Calculations on Mo9PtNiCu (space group P4mm) with PBE (remark: doubtful: it includes the strain energy of another functional's geometry) yield a ΔHf of 0.09 eV/atom.

With rev-vdW-DF2, we obtain for CrVTe₄ (space group P6̄m2) a ΔHf of -0.18 eV/atom.